Calculated properties

* interstitial hydrogen near the interface between amorphous Al2O3 and the underlying amorphous SiO2, d = 5.1 Å from interface 1 into a-SiO2, bonding: 1 O (q = +1), 1 Si (q = -1): TASK (remark: one site in one model; shallow levels aren't counted; its depth differs with its charge) stable charge state q at EF = EV (amorphous Al2O3) 1 e, stable charge state at the CBM of amorphous Al2O3 -1 e